Calculated properties

VPt2Se4Te2 (C2/m), neutral tellurium vacancy, calculated in a cell of 27 atoms / r2SCAN+D3(BJ)-ATM / density of states within about 0.4 eV of the Fermi level 0.429 states/eV per atom / spin polarisation near the Fermi level 35.00 % / net spin moment of the cell 5.011 μB / largest spin moment on one atom 1.805 μB
Zr4NiSn (P4/mcc) / DFT-PBEsol / density of states within about 0.4 eV of the Fermi level 1.179 states/eV per atom
AlB2-type MgB2 (P6/mmm) / DFT-r2SCAN / density of states within about 0.4 eV of the Fermi level 0.214 states/eV per atom
PdSe2 (Pa-3), W substituting for Pd, 1 in 8 / DFT (LDA) / density of states within about 0.4 eV of the Fermi level 0.571 states/eV per atom
Ti5Si4 (P4_12_12) / DFT-HSE06 / density of states within about 0.4 eV of the Fermi level 0.452 states/eV per atom
HfTi2B4 (Immm) / rVV10 / density of states within about 0.4 eV of the Fermi level 0.376 states/eV per atom
Ba3YHf2O9 (P-3m1), neutral Ba vacancy (site 1 of 2), 30-atom cell / DFT-r2SCAN / density of states within about 0.4 eV of the Fermi level 0.863 states/eV per atom
MgRh2Si (P4/mmm), neutral magnesium vacancy, calculated in a cell of 32 atoms / DFT-PBEsol / density of states within about 0.4 eV of the Fermi level 0.325 states/eV per atom
Si6GeSn5 (Cm), neutral Si vacancy (site 4 of 6), 36-atom cell / DFT-r2SCAN / density of states within about 0.4 eV of the Fermi level 0.182 states/eV per atom
A15 Nb3Si (Pm-3n), chromium at the silicon position, 1 in every 8 substituted / MGGAC / density of states within about 0.4 eV of the Fermi level 0.929 states/eV per atom
Rh2CuAl8 (C2/m), silicon at the aluminum position (13-fold site), 1 in every 24 substituted / r2SCAN+SOC / density of states within about 0.4 eV of the Fermi level 0.250 states/eV per atom
Mg2Pd8Zn (P4/mmm), gold at the magnesium position, Au doping level: 25% / rev-vdW-DF2 / density of states within about 0.4 eV of the Fermi level 0.797 states/eV per atom